RPBE//rev-vdW-DF2 gives the reaction CH3CH2OH* → CH3CHOH* + H* on Ir(111) precovered with 2.5 Me-amd per nm² (1.61 nm² cell, Me-amd: N,N'-dimethylacetamidinate) an activation barrier from the adsorbed reactant of 1.25 eV and a reverse activation barrier from the separately adsorbed products of 0.69 eV.
rev-vdW-DF2 gives the loss of one Cl atom from adsorbed Al(CH3)ClF to the Al/Ru-terminated RuAl(110) surface, leaving Al(CH3)F* and Cl* (remark: this method missed its lab check) an activation barrier from the adsorbed reactant of 0.11 eV and an energy of the transition state relative to the gas-phase reactant of -1.84 eV.
rev-vdW-DF2 predicts that the reaction Cu(CH3C(O)CHC(CH2)O)(P(CH3)3)* → Cu(P(CH3)3)* + CH3C(O)CHC(CH2)O* on Al/Cu-terminated η2-CuAl(001) (axes b < c < a) (remark: this method missed its lab check; a bond is so stretched that an adsorbate may be little more than its pieces) has an activation barrier from the adsorbed reactant of 0.14 eV.
RPBE//rev-vdW-DF2 gives CH3CH(CH2)CH3(a) → CH3C(CH2)CH3(a) + H(a) on the Al-terminated (100) face of NiAl (remark: the barrier may be too low, as DFT didn't follow the whole path) an activation barrier from the adsorbed reactant of 0.82 eV.